Simulation summary

* tetragonal (P42/nmc) ZrO2 with La on 6.25% of the cation sites and Cl on 3.12% of the anion sites, stress-free, one quasi-random Zr30La2O62Cl2 cell: r²SCAN+rVV10 (remark: the tetragonal cell is distorted, and is tetragonal only on average) effective coordination number of oxygen 3.3, mean bond length at O sites 2.158 angstrom
* GaSb [F-43m], O on Sb's site at the antiphase boundary on (110), charge +1: r²SCAN (VASP) (remark: the charge may not stay on the guest) Bader charge of O at the site nearest the fault plane -1.2 e, minimum O–Ga separation for the site nearest the fault plane 1.977 angstrom, off-center displacement of O at the site closest to the fault plane 0.77 angstrom, Bader charge on O in the bulk-like region far from the fault -1.2 e, shortest O–Ga bond length far from the fault 2.018 angstrom, O off-site displacement (far from the fault plane) 0.60 angstrom
* HfO2 on Ge(001), added P atom (bonded to 1 O at 1.69 Å and 2 Ge at 2.40 to 2.44 Å; 0.3 Å into the Ge from the interface) at a Ge dangling bond (backed by two Ge and one O) with P in place of the Ge (charge 0; 0.3 Å into the Ge from the interface) in a stack: HSE06 ΔSCF (remark: atoms' shifts narrowly missed their lab check; one small model of the interface; includes a wider rearrangement of the stack) P 2p3/2 peak position in binding energy (zero at the Ge VBM, one-point experimental calibration) 130.08 eV
* non-crystalline In–Ga–Zn oxide with [In]:[Ga]:[Zn] = 10:1:1, O atom (neighbours Zn at 1.90 Å (which has 5 O), In at 2.13 Å (5 O), In at 2.14 Å (6 O)), non-defective cell, melt-quench realization 5, spectrum broadened by 1 eV, photon energies calibrated using the experimental ZnO peak: LAK with a full core hole on r²SCAN geometries (remark: such values missed their lab check; a learned potential made the glass) rising-edge energy at 0.25 Mb in the O K-edge absorption spectrum 530.75 eV, center of mass of the O K-edge XAS spectrum between 528 and 548 eV 538.29 eV, O K-edge XAS peak position (1st of 5 peaks) 532.9 eV, O K-edge absorption peak energy (2nd of 5 peaks) 536.1 eV, energy of the 3rd of 5 peaks in the O K-edge XAS spectrum 538.4 eV, O K-edge XANES peak energy (peak 4 of 5) 544.3 eV
* ZrN(100) + 19.1 Cl/nm² (adsorbed on the bare surface), reaction 1/2 Cl2(g) → Cl(surface), cell area 0.84 nm²: RPBE//r²SCAN+rVV10 (remark: not checked against measurements; a rebuilt layer, which a real surface needn't reach; its electronic state is in doubt; the slab may be too thin) mean reaction energy between zero coverage and this coverage -1.74 eV, mean energy change of the reaction on going from 14.3 nm⁻² to this coverage -1.30 eV
* bare Si0.5Ge0.5(100), with buckled dimers (p(2×2)), surface Si atom (bonded to Si and 2 Ge, and to C of the adsorbate; 0.5 Å below the adsorbate-free surface's top heavy atom) beside intact adsorbed RuCp2, coverage 0.82 per nm²: HSE06 ΔSCF on r²SCAN+rVV10 geometries (remark: its lab check passed, but had no case like this; one random arrangement of the alloy; partly dissociated, with a bond stretched by over 18%) Si 2p3/2 BE (vs. E_vac of the adsorbate-free surface, one-point calibration to experiment) 104.19 eV, ΔE_B(Si 2p3/2) relative to the substrate line -0.03 eV
* the aqueous cleavage of the Si-N bond of Si(OSiH3)3-NHSiH3 (a cluster model of silicon oxynitride) by water (helped by NH3), 3 further explicit waters, etchant at 1 mol/L, associative path: ωB97M-V/SMD//B3LYP-D4 (remark: this method missed its lab check) Gibbs free energy change at 25 °C on going from the separated reactants to transition state 4 (breaking of the Si-N bond) 29.9 kJ/mol, product-complex free energy at 25 °C, referenced to the free reactants -2.7 kJ/mol
* oxygen vacancy in amorphous indium–gallium–zinc oxide (In:Ga:Zn atomic ratio 2:1:2), sample mean: HISS (remark: a learned potential made the glass; not checked against measurements) thermodynamic (+2/0) level measured downwards from the conduction band minimum, with the site optimized separately for each charge state -0.04 eV
* m-zirconium oxide, Al_{Zr}-N_{O} associate, charge -1, spin 1/2, on the O site with 3 Zr at a mean 2.09 Å, about C1 symmetry, nucleus: Zr with 6 O at 2.04 to 2.29 Å and 1 N at 2.20 Å, 2.2 Å from the atom with the most spin: DD-PBE0 on HSE06 geometries (remark: this charge is never the stable one; the isotropic part is numerically unsure by about 3 MHz; the isotropic part lacks core polarization) ⁹¹Zr isotropic hyperfine coupling constant 16.2 MHz
* wurtzite ZnO with Na on 8.33% of the cation sites and Al on 8.33% of the cation sites, stress-free, one quasi-random Zn40Na4Al4O48 cell, uniform polarization reversal through the layered hexagonal structure: HSE06 on r²SCAN+rVV10 geometries (remark: not checked against measurements) energy barrier to polarisation reversal, ΔE_b 89.4 meV per formula unit
* α-cristobalite SiO₂(101) with a single-silanol density of 4.9 nm⁻², reaction O-Ti(OtBu)3* + H2O → O-Ti(OH)(OtBu)2* + tBuOH (co-reactant's ligand exchange; following O-H* + Ti(OtBu)4 → O-Ti(OtBu)3* + tBuOH; the grafted Ti is bonded to one O of the surface), simulation cell of area 1.63 nm²: HSE06-D3(BJ)//r²SCAN+rVV10 (remark: r2SCAN+rVV10 missed its lab check on barriers; a higher saddle may lie on the way) activation energy E_a measured from the adsorbed state 0.71 eV, ΔE_TS (vs. separated reactants) -0.05 eV, reverse activation energy relative to the adsorbed products 0.21 eV, overall energy barrier including desorption (largest rise from any state to a subsequent one) 1.02 eV
* aqueous Si-N scission with the HF/H₃O⁺ pair as the etchant (SiF₃-NHSi(CH₃)₃ cluster for SiCN), associative mechanism, 3 additional explicit waters, preformed etchant complex at 1 mol/L: r²SCAN-D4/SMD//B3LYP-D4 (remark: this method missed its lab check) ΔG of the reactant complex vs. separated reactants (25 °C) 30.3 kJ/mol, Gibbs free energy change for forming the intermediate adduct from the separated reactants at 25 °C -33.3 kJ/mol, ΔG‡(TS2) with respect to the separated reactants for Si–N bond scission at 25 °C 24.1 kJ/mol, product-complex free energy at 25 °C, referenced to the free reactants -80.6 kJ/mol
* CH₃Br* → CH₃* + Br* on the Si/Ti-terminated C54-TiSi₂(131) surface (lattice parameters a < b < c): RPBE//rev-vdW-DF2 activation energy from the adsorbed reactant 0.66 eV, E_TS − E(gas-phase reactant) 0.26 eV
* substitutionally Mo-doped MgZnO₂ (Pmc21), Mo_Mg on 3.12% of the Mg sites, 6.6×10²⁰ cm⁻³, ordered alloy, periodic array of neutral dopants, at the undoped r2SCAN lattice, site symmetry 1, no spin-orbit coupling: TASK on r²SCAN geometries (remark: the same calculation in HSE06 missed its lab check; another form is close in energy, and other methods may prefer it; the mass is rough, as the band is strongly mixed; dopant states pin the Fermi level, so the carrier count is an estimate) electron optical mass 0.492 m_e, ħω_p 1.03 eV
* tetragonal SrTiO3 [I4/mcm], Al on Ti's site next to Nb on Ti's site, charge 0, atom: Al with 6 O at 1.92 to 1.93 Å, part of the defect: DFT-r2SCAN ground-state Bader charge of Al 2.52 e
* non-crystalline In–Ga–Zn oxide with [In]:[Ga]:[Zn] = 2:3:1, In atom (bonded to 6 O; 2.62 Å from the defect) at interstitial H (charge -1; as a hydroxyl; nearest metals In at 2.6 Å, In at 2.7 Å, In at 2.7 Å, In at 2.8 Å and In at 2.9 Å): LAK on r²SCAN geometries (remark: such values missed their lab check, which had only other elements; a learned potential made the glass; it may ionize in a larger cell; metals trap two of the electrons, and in HSE06 such forms are almost never as stable as charge +1; includes a lasting rearrangement of the glass) indium-115 quadrupolar coupling C_Q 150 MHz